{"formula": "monoclinic hafnium oxide", "sg": "P21/c, monoclinic", "case": "C at the O position (C_O), 4e site, 3 Hf + 1 O neighbors, mean distance 2.19 Å", "xc": "DD-RSH-CAM", "remark": "this charge state isn't settled", "shortest C–Hf bond length, q = 0 [angstrom]": 2.15, "C off-site displacement, q = 0 [angstrom]": 0.21, "shortest C–Hf bond length, q = -1 [angstrom]": 2.09, "C off-site displacement, q = -1 [angstrom]": 0.21, "shortest C–Hf bond length, q = -2 [angstrom]": 2.01, "C off-site displacement, q = -2 [angstrom]": 0.23}